DFT results

Crystal	Space group	System	Theory	Result
scheelite SrWO4	I4_1/a, tetragonal	neutral V_O, O-rich	DFT-r2SCAN	E_form 5.70 eV
CuSbS3	R-3, rhombohedral	neutral V_Sb	r2SCAN+rVV10	net magnetic moment of the vacancy supercell relative to the pristine supercell 1 Bohr magnetons
ZrCu2Zn intermetallic	Fm-3m, cubic	(331) slab	DFT-r2SCAN	specific surface energy 1.88 J m⁻²
Zr5C3As2	R-3m, rhombohedral	(01-12) slab	DFT-PBEsol	specific surface energy 1.64 J m⁻²